Within r²SCAN, a neutral missing As atom (site 1 of 6) in AlBAs2 (space group P1) (24-atom cell) is found to have an average outward displacement of the defect's nearest neighbors of -0.058 Å and a displacement d_max of the most displaced host atom of 0.587 Å.
A neutral missing O atom (site 2 of 4) in lutetium pyrosilicate (space group P41212) (44-atom cell) was studied in HSE06, where its average outward displacement of the defect's nearest neighbors equals -0.199 Å and its displacement d_max of the most displaced host atom equals 0.214 Å.
Within r²SCAN, a neutral missing Pt atom (site 1 of 2) in intermetallic Ca8Pt5Au (space group I-4) (28-atom cell) is found to have an average outward displacement of the defect's nearest neighbors of 0.085 Å and a displacement d_max of the most displaced host atom of 0.155 Å.
A neutral Zn vacancy in SrIrZnO5 (space group C2/c) (32-atom cell) was studied in r²SCAN, where its average outward displacement of the defect's nearest neighbors equals 0.073 Å and its displacement d_max of the most displaced host atom equals 0.457 Å.
A neutral missing Cd atom (site 4 of 6) in Cd6HgS3Te4 (space group R3m) (42-atom cell) was studied in PBEsol, where its average outward displacement of the defect's nearest neighbors equals -0.081 Å and its displacement d_max of the most displaced host atom equals 0.505 Å.
Neutral antisite Pt on the Ga sublattice in Sr3PtGa3Ge2 (strontium platinum gallium germanide) (space group P31m) (27-atom cell) was studied in r²SCAN, where its average outward displacement of the defect's nearest neighbors equals -0.109 Å and its displacement d_max of the most displaced host atom equals 0.444 Å.
A neutral O vacancy (site 1 of 2) in monoclinic BaCO3 (space group P21/m) (40-atom cell) was studied in HSE06, where its average outward displacement of the defect's nearest neighbors equals -0.209 Å and its displacement d_max of the most displaced host atom equals 0.216 Å.
Within r²SCAN, a neutral Al vacancy (site 4 of 6) in Ta2NbNi3Al6 (space group Cm) (36-atom cell) is found to have an average outward displacement of the defect's nearest neighbors of -0.022 Å and a displacement d_max of the most displaced host atom of 0.146 Å.
A neutral Sc vacancy (13-fold site) in Mg3Sc4Rh (space group P4/mmm) (32-atom cell) was studied in r²SCAN, where its average outward displacement of the defect's nearest neighbors equals -0.074 Å and its displacement d_max of the most displaced host atom equals 0.958 Å.
Within r²SCAN+D3(BJ), a neutral Ga vacancy (site 1 of 4) in In4Ga4SSe7 (space group P1) (32-atom cell) is found to have an average outward displacement of the defect's nearest neighbors of -0.426 Å and a displacement d_max of the most displaced host atom of 0.845 Å.
Within PBEsol, a neutral missing O atom (next to 2 Nb) in NaBa3Nb2O9 (sodium barium niobium oxide) (space group P-3m1) (30-atom cell) is found to have an average outward displacement of the defect's nearest neighbors of 0.121 Å and a displacement d_max of the most displaced host atom of 0.462 Å.
A neutral Te vacancy (site 1 of 4) in MgCd6Se3Te4 (space group R3m) (42-atom cell) was studied in HSE06, where its average outward displacement of the defect's nearest neighbors equals -0.384 Å and its displacement d_max of the most displaced host atom equals 0.835 Å.